DFT results

[rVV10] 2H-TaS2 (No. 194): lowest optical phonon frequency at Γ (imaginary shown as negative) = 25.14 cm-1
[r²SCAN] Ta2CN (No. 156), biaxially strained by -3% in the (0001) plane (remark: doubtful): E_strain = 24.47 meV/atom
[MACE-MPA-0 (machine-learned potential)] LaNbO4 (I41/a), +0.8% biaxial strain in the (001) plane: E_strain = 1.229 meV/atom, average of the two in-plane principal stresses (tension taken as positive) = 1.676 GPa
[optB88-vdW] SnGe3STe3 (Pm) (remark: doubtful: the gap is so narrow that the bands may be inverted): directionally averaged hole effective mass (harmonic mean) = 0.161 m_0